First-principles data

## epsilon1-Cu3Ge (space group Pmmn), spin-orbit: if heavy
phonons alone in r²SCAN, at 300 K results
phonon-limited electrical resistivity at 300 K: 7.44 uOhm cm
electron mean free path λ at 300 K (r2SCAN, with any SOC correction): 13.2 nm

## Co$_8$Mn$_3$ScSi$_4$ (space group #221)
phonons alone in PBEsol, with the spins held in order, at 300 K results
phonon-limited electrical resistivity at 300 K: 23.16 uOhm cm
electron MFP for e-ph scattering ℓ$_e$-ph(300 K): 8.9 nm

## YMnCo4 (space group F-43m)
phonons alone in PBEsol, with the spins held in order, at 300 K results
phonon-limited electrical resistivity at 300 K: 20.90 uOhm cm
electron MFP for e-ph scattering ℓ$_e$-ph(300 K): 17.5 nm

## GeNi$_2$Zn (space group #225), spin-orbit: if heavy
phonons alone in r²SCAN, at 300 K results
phonon-limited electrical resistivity at 300 K: 15.09 uOhm cm
electron mean free path λ at 300 K (r2SCAN, with any SOC correction): 6.3 nm

## C$_2$Y$_3$ (space group #164), spin-orbit: if heavy
phonons alone in r²SCAN, at 300 K results
phonon-limited electrical resistivity at 300 K: 41.72 uOhm cm
electron mean free path λ at 300 K (r2SCAN, with any SOC correction): 9.8 nm

## D022 Pt$_3$Ta (space group #139), spin-orbit: if heavy
the Boltzmann equation for a metal (on r²SCAN's electron-phonon coupling, with PBEsol's spin-orbit correction) results
phonon-limited electrical resistivity at 300 K: 13.98 uOhm cm
electrical resistivity due to phonon scattering at 300 K in the direction of highest conductivity (r²SCAN plus any spin-orbit coupling correction): 10.52 uOhm cm
resistivity along the most resistive direction divided by that along the least resistive (r²SCAN, any spin-orbit correction included): 1.59
electron mean free path λ at 300 K (r2SCAN, with any SOC correction): 11.4 nm
electron Drude lifetime τ$_D$ at T = 300 K from r2SCAN, with spin–orbit correction if any: 18.3 fs
r2SCAN square-wire resistivity ρ (w = 8 nm, T = 300 K, any SOC correction included): 22.7 uOhm cm

## Ge$_3$Zr$_5$ (space group #193), spin-orbit: if heavy
phonons alone in r²SCAN, at 300 K results
phonon-limited electrical resistivity at 300 K: 42.36 uOhm cm
electronic mean free path ℓ at T = 300 K: 6.4 nm
experimental value: resistivity 166 μΩ cm

## HfMg$_2$N$_2$ (space group #166), spin-orbit: if heavy
the Boltzmann equation for a metal (on r²SCAN's electron-phonon coupling, with PBEsol's spin-orbit correction) results
phonon-limited electrical resistivity at 300 K: 13.34 uOhm cm
electrical resistivity due to phonon scattering at 300 K in the direction of highest conductivity (r²SCAN plus any spin-orbit coupling correction): 9.77 uOhm cm
resistivity along the most resistive direction divided by that along the least resistive (r²SCAN, any spin-orbit correction included): 5.07
electron mean free path λ at 300 K (r2SCAN, with any SOC correction): 27.1 nm
electron Drude lifetime τ$_D$ at T = 300 K from r2SCAN, with spin–orbit correction if any: 32.5 fs
r2SCAN square-wire resistivity ρ (w = 8 nm, T = 300 K, any SOC correction included): 28.5 uOhm cm

## InPRh$_2$ (space group #59), spin-orbit: if heavy
phonons alone in r²SCAN, at 300 K results
phonon-limited electrical resistivity at 300 K: 14.88 uOhm cm
electron mean free path λ at 300 K (r2SCAN, with any SOC correction): 10.7 nm

## AlB$_8$Mg$_2$Ti (space group #47), spin-orbit: if heavy
phonons alone in r²SCAN, at 300 K results
phonon-limited electrical resistivity at 300 K: 12.50 uOhm cm
electron mean free path λ at 300 K (r2SCAN, with any SOC correction): 18.1 nm

## Fe$_2$NiPt (space group #123)
phonons alone in PBEsol, with the spins held in order, at 300 K results
phonon-limited electrical resistivity at 300 K: 3.77 uOhm cm
electron MFP for e-ph scattering ℓ$_e$-ph(300 K): 36.1 nm

## BBe$_4$C (space group #123), spin-orbit: if heavy
phonons alone in r²SCAN, at 300 K results
phonon-limited electrical resistivity at 300 K: 8.50 uOhm cm
electron mean free path λ at 300 K (r2SCAN, with any SOC correction): 15.5 nm

## ScHfAs2 (space group P4/mmm), spin-orbit: if heavy
the Boltzmann equation for a metal (on r²SCAN's electron-phonon coupling, with PBEsol's spin-orbit correction) results
phonon-limited electrical resistivity at 300 K: 21.64 uOhm cm
electrical resistivity due to phonon scattering at 300 K in the direction of highest conductivity (r²SCAN plus any spin-orbit coupling correction): 18.28 uOhm cm
resistivity along the most resistive direction divided by that along the least resistive (r²SCAN, any spin-orbit correction included): 1.30
electron mean free path λ at 300 K (r2SCAN, with any SOC correction): 7.0 nm
electron Drude lifetime τ$_D$ at T = 300 K from r2SCAN, with spin–orbit correction if any: 8.5 fs
r2SCAN square-wire resistivity ρ (w = 8 nm, T = 300 K, any SOC correction included): 26.6 uOhm cm